Cl-covered Si(111), reaction H2(g) + Cl* → H* + HCl(g) (exchange with a surface group; the two bonds swap partners) at a surface Si atom, 1.15 nm² cell | HSE06-D3(BJ)//r²SCAN+rVV10 with a ωB97M-V cluster correction (remark: not checked against measurements) | adsorption energy before reaction (negative if bound) -0.04 eV | reaction energy (from the separated reactants to the separated products) 0.73 eV | reaction energy (from the separated reactants to the adsorbed products, before desorption) 0.55 eV | desorption energy of the gaseous product 0.17 eV
hydroxylated α-cristobalite SiO2(101) with 4.9 single silanols per nm², reaction O-Hf(C5H5)(NMe2)2* + NH2 → O-Hf(C5H5)(NMe2)(NMeCH2)* + NH3 (hydrogen abstraction by a radical; following O-H* + HfCp(NMe2)3 → O-Hf(C5H5)(NMe2)2* + HNMe2; the grafted Hf is bonded to one O of the surface), cell cross-section 1.63 nm² parallel to the surface | rev-vdW-DF2//r²SCAN+rVV10 (remark: not checked against measurements) | adsorption energy before reaction (negative if bound) -0.21 eV | reaction energy (from the separated reactants to the separated products) -0.91 eV | reaction energy (from the separated reactants to the separated products, at the best site found) -0.96 eV | reaction energy (from the separated reactants to the adsorbed products, before desorption) -1.13 eV | desorption energy of the gaseous product 0.22 eV